[r2SCAN] orthorhombic CaLu₂O₄ (space group Cmcm): rms displacement at 298 K (O, a) = 0.075 Å, rms displacement at 298 K (O, b) = 0.075 Å, rms displacement at 298 K (O, c) = 0.082 Å
[r2SCAN] TiV2Se4 (space group C2/m), at 300 K: lattice thermal conductivity (a) = 5.0 W/(m K), lattice thermal conductivity (b) = 6.7 W/(m K), lattice thermal conductivity (c) = 4.5 W/(m K)
[r2SCAN] tetragonal La₂ReO₅ (space group I4/m): mean longitudinal polar phonon = 58 meV
[r²SCAN with spin–orbit coupling] β-cesium lead bromide: undoped Seebeck coefficient (a, 600 K) = 63 μV/K, undoped Seebeck coefficient (a, 900 K) = 46 μV/K, undoped Seebeck coefficient (c, 600 K) = -113 μV/K, undoped Seebeck coefficient (c, 900 K) = -105 μV/K
[r2SCAN] orthorhombic KSrNb₂O₆F (space group Immm), at a temperature of 300 K: lattice thermal conductivity within one 100 nm grain (a) = 3.5 W/(m K), lattice thermal conductivity within one 100 nm grain (b) = 3.1 W/(m K), lattice thermal conductivity within one 100 nm grain (c) = 0.95 W/(m K)
[r2SCAN] rhombohedral Li₄Y₃BiSe₈ (space group R3̄m) (remark: without LO-TO splitting): highest zone-center phonon = 265 cm-1
[r2SCAN] α-zinc pyrovanadate (remark: without LO-TO splitting): highest zone-center phonon = 980 cm-1
[r²SCAN+rVV10] hexagonal CsTlY₂S₄ (space group P6̄m2), at a temperature of 600 K: cubic forces at classical thermal displacements percent of harmonic = 27, four phonon percent of heat carrying phonons scattering = 21, tunnelling percent of conductivity = 9
[HSE06] orthorhombic Cs₂ZrSe₃ (space group Cmcm): electronic permittivity = 4.45, refractive index = 2.11, birefringence = 0.374, reflectance below the gap = 0.127, electronic polarisability = 28.2 Å³ per formula unit
[r2SCAN] TaN (space group I41md): highest phonon frequency = 615 cm-1, mean phonon frequency = 379 cm-1, Debye temperature of the mean phonon frequency = 726 K, widest phonon gap = 228 cm-1, zero point energy = 70.4 meV/atom, isochoric specific heat at 298 K = 0.190 J/(g K)
[r²SCAN+rVV10] orthorhombic ZrSnSeS₃ (space group Pmn2₁), at a temperature of 300 K: median speed (heat carriers along the worst direction) = 1.4 km/s, median lifetime (heat carriers along the worst direction) = 29 ps
[r2SCAN] rhombohedral MnSc₂HfS₆ (space group R3): isochoric specific heat at 298 K = 0.440 J/(g K)
[r²SCAN+U and HSE06] monoclinic CaGe₂VO₇ (space group C2): strongest infrared line = 692 cm-1, strongest infrared line's intensity = 2040 km/mol, total infrared intensity = 11394 km/mol, highest polar longitudinal frequency = 907 cm-1
[r2SCAN] monoclinic CaGe₄O₉ (space group C2), at a temperature of 600 K: frequency below which heat is carried (50%) = 73 cm-1, frequency below which heat is carried (90%) = 310 cm-1
[r2SCAN] LaY2TaO7 (space group Cmcm): rms displacement at 298 K (La, a) = 0.087 Å, rms displacement at 298 K (La, b) = 0.066 Å, rms displacement at 298 K (La, c) = 0.057 Å, rms displacement at 298 K (Y, a) = 0.060 Å, rms displacement at 298 K (Y, b) = 0.066 Å, rms displacement at 298 K (Y, c) = 0.071 Å
[r2SCAN] cubic K₄Al₃Si₃O₁₂ (space group P4̄3n), at a temperature of 600 K (remark: metallic, and in good metals electrons carry most of the heat; the lattice part leaves out scattering by electrons, so may be too high): lattice thermal conductivity = 1.4 W/(m K), isotopically pure lattice thermal conductivity = 1.4 W/(m K), lattice thermal conductivity in 100 nm grains = 1.3 W/(m K), lattice thermal diffusivity = 0.70 mm²/s, isochoric heat capacity = 2.02 MJ/(m³ K), heat capacity weighted anharmonic linewidth percent of frequency = 7.0